Simulation summary

compound, case, theory, remark, result
a 5-layer stack of BN in Ab Bc Ca Ac Ba stacking, "sites lettered from the bottom, anions in capitals", optB86b-vdW, not checked against measurements, spacing between the facing atomic planes of layers 1 and 2 (from the bottom) 3.259 Å; spacing between the facing atomic planes of layers 2 and 3 (from the bottom) 3.251 Å; spacing between the facing atomic planes of layers 3 and 4 (from the bottom) 3.268 Å; spacing between the facing atomic planes of layers 4 and 5 (from the bottom) 3.260 Å
5-layer stack of WSe2 in AbA BcB CaC BcB CaC stacking, "stacking notation starts at the bottom, capitals mark anions", r²SCAN+rVV10, -, spacing between the facing atomic planes of layers 1 and 2 (from the bottom) 3.276 Å; spacing between the facing atomic planes of layers 2 and 3 (from the bottom) 3.269 Å; spacing between the facing atomic planes of layers 3 and 4 (from the bottom) 3.270 Å; spacing between the facing atomic planes of layers 4 and 5 (from the bottom) 3.278 Å
van der Waals stack of 3 MoS2 monolayers arranged as AbA CaC AcA, "stacking notation starts at the bottom, capitals mark anions", r²SCAN+rVV10, -, spacing between the facing atomic planes of layers 1 and 2 (from the bottom) 3.101 Å; spacing between the facing atomic planes of layers 2 and 3 (from the bottom) 3.120 Å